Simulation summary

Calculations on a Zn atom (bonded to 5 O; 3.83 Å from the defect) at an O vacancy (charge 0; the missing O was bonded to 1 In, 1 Ga and 2 Zn; nearest metals In at 1.5 Å, Ga at 1.8 Å, Zn at 2.2 Å, Zn at 2.7 Å and Ga at 3.5 Å) in melt-quenched amorphous InGaZnO4 (quench rate 3 K/ps) with r²SCAN (remark: not checked against measurements; a learned potential made the glass; includes a lasting rearrangement of the glass; with the core hole its sign may differ) yield an initial-state Zn 1s core-level binding energy shift relative to the Zn average in the defect-free film of 0.07 eV and an initial-state Zn 1s core-level shift (CLS) from the same atom's binding energy in the pristine structure of 0.08 eV.